Calculated properties

formula	space group	system	method	remark	E_abs for hole photoemission to the valence band from q = +1 (vertical) [eV]
monoclinic hafnia	P21/c	scandium replacing hafnium (Sc_{Hf}), spin state with total moment 2 μB for defect charge +1 and 1 μB for defect charge 0	DD-r²SCAN	the same atoms are lower as another defect; the host also self-traps holes; such values missed their lab check	2.07